Computed values

Compound, Symmetry, Method, Logarithmic volume derivative of the magnetic moment, Bulk modulus B [GPa]
MnCuAl2, P4/mmm, r²SCAN, 1.19, 114